DFT results

With PBEsol ΔSCF on HSE06 geometries, we obtain for a Si atom (bonded to 4 O at 1.59 to 1.63 Å; 3.3 Å from the defect's centre; 1.4 Å into the amorphous SiO2 from the interface) at Ti on Hf's site (charge -1; spin moment 1 μB; at the interface) in a stack of a-HfO₂ on a-SiO₂ (remark: atoms' shifts narrowly missed their lab check; one small model of the interface; includes a wider rearrangement of the stack; the frozen core made Si's shifts 12% too large in test molecules) an initial-state (IS) core-level shift ΔEIS of Si 2p, with the mean binding energy inside the defect-free amorphous SiO₂ taken as zero of -0.08 eV and a core-hole relaxation contribution to the Si 2p chemical shift vs. the defect-free a-SiO₂ interior average of -0.35 eV.

With transition-state theory on HSE06-D3(BJ)//r2SCAN+rVV10, we obtain for the reaction GeH4(g) → GeH3* + H* (dissociative adsorption) at the two atoms of one dimer (bare Si and bare Si) on clean Si(001)-2×1, calculated in a cell of four dimers (1.18 nm² surface cell) (remark: r2SCAN+rVV10 missed its lab check on barriers) a log10(rate/s⁻¹) per free site from the gas at 1 Torr, 400 °C of 3.9, a log10(rate/s⁻¹) per free site from the gas at 1 Torr, 600 °C of 3.7, a log10(rate/s⁻¹) per free site from the gas at 1 Torr, 800 °C of 3.6, a log10(rate/s⁻¹) per free site from the gas at 1 Torr, 1000 °C of 3.6, a base-10 logarithm of the rate constant (s⁻¹) at 400 °C, with the adsorbed state as the initial state of 9.5 and a base-10 logarithm of the rate constant (s⁻¹) at 600 °C, with the adsorbed state as the initial state of 10.1.

Calculations on the loss of one Cl atom from adsorbed SiCl₃ to the Ni/Si-terminated NiSi(111) surface, leaving SiCl₂* and Cl* with harmonic transition-state theory on optB88-vdW//rev-vdW-DF2 (remark: the same calculation in rev-vdW-DF2 missed its lab check on barriers) yield a log10 of the rate constant of the forward reaction in s⁻¹ at 200 °C of 10.6, a log10 of the rate constant of the forward reaction in s⁻¹ at 300 °C of 10.9, a log10 of the rate constant of the forward reaction in s⁻¹ at 400 °C of 11.2 and a 300 °C reverse rate constant per site at unit coverages, log10(k/s⁻¹) of 5.7.

Calculations on one excess Co atom in hydrogenated a-SiN at 20 at.% H (averaged over the lowest-energy site in each cell) with HSE06 on r2SCAN geometries (remark: not checked against measurements; the glass is a bond-switching model) yield a transition level ε(+1/0) measured from the VBM of 2.98 eV.

With ωB97M-V//ωB97X-D3(BJ), we obtain for gaseous Se(iPr)2 (name: diisopropylselenium) a selenium 4p content of the orbital vacated by vertical electron removal of 92 %, a hydrogen 1s content of the orbital vacated by vertical electron removal of 4 % and an RMS radius of the orbital vacated by vertical ionization of 1.6 Å.

Calculations on an O atom (bonded to 3 In at 2.12 to 2.14 Å) in amorphous In-Ga-Zn-O (In:Ga:Zn = 3:1:1) (defect-free, melt-quenched sample 4) with HSE06 on r2SCAN geometries (remark: such values missed their lab check; a learned potential made the glass) yield a C_Q (e²qQ/h) of ¹⁷O of 4.91 MHz.

Calculations on La-doped wurtzite Al₀.₇₅Sc₀.₂₅N with La on 8.33% of cation sites ((0001) epitaxial film, -1% biaxial strain, alloy modeled by one Al₃₂Sc₁₂La₄N₄₈ SQS, polarization reversal of 48 formula units along the lowest path found without constraints) with r2SCAN+rVV10 (remark: not checked against measurements) yield a ferroelectric switching barrier of 61.6 meV per formula unit.

With PBE0-D3(BJ)//ωB97X-D3(BJ), we obtain for the gas-phase dissociative ionization e⁻ + Al(iPr)Cl → Al(iPr)⁺ + Cl + 2 e⁻ (remark: not checked against measurements) a thermodynamic threshold (T = 0 K) of 10.86 eV.

With r2SCAN ΔSCF, we obtain for vanadium at the silicon position in β-Si₃N₄ (charge +1, atom: N with 2 Si at 1.77 Å and 1 V at 1.80 Å, 1.8 Å from the defect) (remark: such values missed their lab check; less sure, as charge may have moved towards the hole) a N 1s binding energy shift with respect to the corresponding site in the pristine bulk of 0.71 eV, a N 1s BE shift referenced to the mean over N sites in the pristine host of 0.82 eV and a screening contribution to the N 1s binding-energy shift with respect to the corresponding site in the pristine crystal of -0.69 eV.

With rev-vdW-DF2//r2SCAN+rVV10, we obtain for the reaction O-H* + SiH2(NEt2)2 → O-SiH2(NEt2)* + HNEt2 (first ligand exchange) on α-cristobalite SiO₂(101) with 4.9 single Si-OH groups per nm² (1.63 nm² surface cell) (remark: r2SCAN+rVV10 missed its lab check on barriers) an activation barrier relative to the adsorbed state of 0.30 eV, a transition-state energy relative to the separated reactants of -0.66 eV, an Ea,rev (from adsorbed products) of 0.60 eV and a maximum uphill energy along the full pathway through desorption, from any state to any later one of 0.36 eV.

With RPBE//rev-vdW-DF2, we obtain for the loss of one H atom from adsorbed SiHCl to the Si/Ti-terminated Ti₅Si₃(0001) surface, leaving SiCl* and H* (remark: the program warned about an electronic state; its magnetic state may differ from rev-vdW-DF2's; the barrier may be too low, as DFT didn't follow the whole path) a forward activation barrier from the adsorbed reactant of 0.79 eV.

Calculations on the intrinsic stacking fault on (111) in a random fcc Al0.917Ga0.083 alloy (without segregation) with r2SCAN (remark: rough) yield a dilation normal to the fault plane of 0.06 Å.

Calculations on Al(CH3CH(CH2)CH3)2(CH2CHCH2) adsorbed on Al/Ni-terminated NiAl(110) with detailed balance with unit sticking on r2SCAN+rVV10//rev-vdW-DF2 (remark: the same calculation in rev-vdW-DF2 missed its lab check on binding energies; some starts fell apart, so it may be short-lived) yield a log10 of the desorption rate constant in s⁻¹ at 200 °C of -0.1, a log10 of the desorption rate constant in s⁻¹ at 300 °C of 3.2 and a log10 of the desorption rate constant in s⁻¹ at 400 °C of 5.5.

With rev-vdW-DF2, we obtain for W on Mo(110) in pseudomorphic registry (remark: the same calculation in r2SCAN+rVV10 missed its lab check on wetting) a formation energy per atom of monolayer 1 relative to the unstrained bulk metal (negative = wetting) of 0.14 eV, an incremental formation energy per atom of layer 2 vs. unstrained bulk metal of 0.03 eV, an incremental formation energy per atom of layer 3 vs. unstrained bulk metal of 0.02 eV, an excess surface energy of the monolayer-covered substrate over the bare substrate, bulk-metal reference of 0.32 J/m2, a cohesive energy per atom of the first monolayer on the substrate, including film–substrate bonding, vs. free atoms (positive = bound) of 8.59 eV and an E_buried − E_overlayer per film atom, for the first monolayer under the top substrate layer of -0.13 eV.

With PBEsol, we obtain for polar orthorhombic (Pca21) Hf0.5Zr0.5O2 with Ge on 6.25% of the cation sites (stress-free, one quasi-random Hf15Zr15Ge2O64 cell, single domain, axis 1 the long one and 3 along the polarization as counted from fluorite) (remark: not checked against measurements; uncertain, as one strain is very soft) a piezoelectric coefficient d33 of -2.1 pm/V, a piezoelectric coefficient d31 of -6.1 pm/V, a piezoelectric coefficient d32 of -2.1 pm/V, a piezoelectric coefficient d15 of -6.4 pm/V and a piezoelectric coefficient d24 of 11.0 pm/V.

Calculations on the aqueous half-reaction [Ru(OH)(H2O)5]²⁺ + H⁺ + e⁻ ⇌ [Ru(H2O)6]²⁺ with ωB97M-V/SMD//B3LYP-D4 with no outer waters (remark: this method missed its lab check; the method's mean absolute error on like measurements is 0.49 V) yield an E° vs SHE of 0.71 V.

Calculations on the aqueous conversion of [Ga(OH)3(H2O)2] (trigonal bipyramidal, singlet) to [Ga(OH)3(H2O)] (tetrahedral, singlet) (stoichiometry completed with H₂O(l)) with r2SCAN-D4/SMD//B3LYP-D4 with no outer waters (remark: not checked against measurements) yield a ΔG° at 25 °C of -4.4 kJ mol⁻¹.

Calculations on the Br-transfer step from adsorbed AlH₃Br to the Mo(110) surface, AlH₃Br* → AlH₃* + Br* with rev-vdW-DF2 (remark: this method missed its lab check; a bond is so stretched that an adsorbate may be little more than its pieces; no saddle, as the path falls straight to the products; further bonds break past the saddle) yield an Ea along the proposed path (from the adsorbed reactant) of 0.13 eV.

With binary-encounter-Bethe (BEB) theory on Hartree-Fock orbitals with an ωB97M-V threshold, we obtain for gaseous Ge(NH2)4 (name: tetraaminogermane) (remark: not checked against measurements) an electron-impact ionisation rate coefficient for Maxwellian electrons at kT = 2 eV of 4e-16 m³/s, an electron-impact ionisation rate coefficient for Maxwellian electrons at kT = 3 eV of 2.9e-15 m³/s, an electron-impact ionisation rate coefficient for Maxwellian electrons at kT = 5 eV of 1.8e-14 m³/s and an electron-impact ionisation rate coefficient for Maxwellian electrons at kT = 10 eV of 9.1e-14 m³/s.

With LDA on r2SCAN+rVV10 geometries, we obtain for a free-standing (101)-oriented film of polar orthorhombic HfO₂ (Pmn21, 6 cation layers thick) (indices referred to a 3.4 × 5.1 × 3.8 Å cell, 1 F⁻ adsorbed on the positive surface and as many F substituting for O on the negative surface per 26 Å² cell) (remark: not checked against measurements) an energy of the parent bulk crystal relative to the bulk monoclinic (P21/c) phase of 101.0 meV per cation.

With HSE06 on r2SCAN+rVV10 geometries, we obtain for a vacancy on the O sublattice at the 180° ferroelectric domain wall on (110) in polar orthorhombic (Pca2₁) Hf₀.₅Zr₀.₅O₂ (with the tetragonal pattern reversed and the polar layers in register, cations ordered in planes that alternate along c, charge +2, defect at (0.25, 0.25, 0.25) of the non-polar parent's cell, 4-fold O site, one defect per 74 Å² of wall, wall moving with oxygen crossing the cation plane) (remark: not checked against measurements; depends on the cell's width) an activation energy for motion of an equal area of pristine domain wall of 0.283 eV.

Calculations on the nitrogen-nitrogen pair (N_O–N_O) in sinoite (Si₂N₂O) (defect charge +2, near-Cs geometry, strictly C1) with HSE06 at r2SCAN's lattice yield a bond length r(N–N) in the defect center of 1.243 Å.

With ωB97M-V/SMD//B3LYP-D4 with 12 explicit outer waters, we obtain for [Ir(NH₃)₄(H₂O)₂]³⁺ + NH₃ ⇌ [Ir(NH₃)₅(H₂O)]³⁺ + H₂O in water (remark: this method missed its lab check; the method's mean absolute error on like measurements is 1.8 log units) a log10 of the association constant at 25 °C of 10.8 and a standard Gibbs free energy change for the reaction at 25 °C of -61.6 kJ mol⁻¹.

With LAK on r2SCAN geometries, we obtain for an O atom (bonded to 3 Ga; 3.76 Å from the defect) at an O vacancy (charge +2; the missing O was bonded to 4 Ga; nearest metals Ga at 1.9 Å, Ga at 2.1 Å, Ga at 2.2 Å, Ga at 2.4 Å and Ga at 3.6 Å) in non-crystalline Ga-Zn oxide of metal composition Ga:Zn = 5:1 (remark: such values missed their lab check; a learned potential made the glass) a C_Q (e²qQ/h) of ¹⁷O of 5.10 MHz.